Computed values

Crystal  Space group  Case  Theory  Result
LuYO3  #8  -  PBEsol  static dielectric constant 22
CoZnOS(11-20) surface  #156  d_slab = 3.4 Å  LDA  net magnetic moment 0.7 μB/atom